DFT results

| compound | space group | case | method | remark | CQ(⁹¹Zr) [MHz] |
|---|---|---|---|---|---|
| monoclinic ZrO2 | P21/c | Ge on Zr's site next to Nb on Zr's site, charge -2, spin 1/2, about C1 symmetry, nucleus: Zr with 7 O at 2.05 to 2.28 Å, 3.42 Å from the atom with the most spin | r²SCAN on HSE06 geometries | not checked against measurements | -22.6 |